Calculated properties

elemental rhodium (space group Fm3̄m, No. 225), cleavage through a sheet of interstitial H in the (111) plane, after cleavage and relaxation with H left on the surface, electrically neutral slab, plane-to-plane distance 2.19 Å where cut, H areal density in the plane 15.99 atoms/nm² or 1 per primitive mesh by r2SCAN → QTAIM atomic charge q(H) -0.14 e, d_min(H-Rh) 1.83 Å, vertical position of H with respect to the outermost host atom (positive outward) 0.97 Å
an O vacancy holding one H in amorphous In-Sn oxide (In:Sn = 1:1), charge 0, with H bonded to In at 1.88 Å, Sn at 2.02 Å, and 2.49 Å from the nearest O by r2SCAN (remark: a learned potential made the glass) → net charge on H by Bader partitioning -0.47 e